diamond (C), Os_{C}, charge +1, spin 1/2, about D2d symmetry, nucleus: C with 4 C at 1.53 to 1.54 Å, 5.05 Å from the atom with the most spin, mean of 4 alike | HSE06 | ¹³C isotropic hyperfine parameter a_iso 2.25 MHz | ¹³C anisotropic hyperfine parameter b (A∥ = a + 2b) 0.40 MHz | net unpaired spin inside the atomic Voronoi polyhedron 0.003 electrons | spin-up minus spin-down p occupation in the atom's PAW sphere 0.001 electrons
4H-SiC (P6₃mc), B_{Si}–Ga_{Si} complex, 4H polytype, charge -1, spin 1/2, on the hexagonal site of Si and the hexagonal site of Si, about C1 symmetry, nucleus: C with 1 B at 1.67 Å, 2 Si at 1.89 Å and 1 Ga at 2.15 Å, with the most spin | HSE06 | ¹³C isotropic hyperfine parameter a_iso 36.5 MHz | ¹³C anisotropic hyperfine parameter b (A∥ = a + 2b) 37.3 MHz | net unpaired spin inside the atomic Voronoi polyhedron 0.391 electrons | spin-up minus spin-down s occupation in the atom's PAW sphere 0.012 electrons | spin-up minus spin-down p occupation in the atom's PAW sphere 0.210 electrons